## pristine monoclinic HfO₂(1̄11), surface O atom (bonded to H and 2 Hf; donating an H bond to O; 0.1 Å above the adsorbate-free surface's top heavy atom) beside reacted H2O (split into OH (on Hf) and H (on O)), adsorption density 0.76 nm⁻²
HSE06 ΔSCF on r2SCAN+rVV10 geometries results
remark: its lab check passed, but had no case like this; other products may be lower
O 1s binding energy (referenced to the vacuum level of the adsorbate-free surface, calibrated to one measured line): 536.46 eV
O 1s core-level shift with respect to the substrate line: 0.98 eV